## amorphous InGaZnO<sub>4</sub>, Zn atom (with a share of the trapped electrons; neighbours O at 2.03, 2.04 and 2.13 Å; nearest metal Ga at 2.56 Å; 1.8 Å from the defect) at an O vacancy (charge 0; the missing O was bonded to 1 In, 1 Ga and 1 Zn; nearest metals Ga at 1.7 Å, Zn at 1.8 Å, In at 2.4 Å, Zn at 3.2 Å and In at 3.4 Å)
r²SCAN results
remark: such values missed their lab check; a learned potential made the glass
C_Q (e²qQ/h) of ⁶⁷Zn: 15.4 MHz
electric-field-gradient (EFG) asymmetry η: 0.06